When AlPt2Ba2(10-10) surface (R-3m) (6.3 Å thick film) is calculated with PET-OMat-S (machine-learned potential), the surface energy is 0.59 J/m2.
When Te_Sb in Zn2BaSb2 (I4/mmm) (1 in every 10 substituted) is calculated with SevenNet-0 (machine-learned potential), the substitution energy is -0.57 eV.
When Zn3YCa2(110) surface (P4/mmm) (7.6 Å thick film) is calculated with PBEsol, the surface energy is 0.92 J/m2.
When a neutral Al vacancy in Ca2RhAl3 (R-3m) (24-atom cell) is calculated with PBEsol, the density of states within about 0.4 eV of the Fermi level is 0.550 states/eV per atom.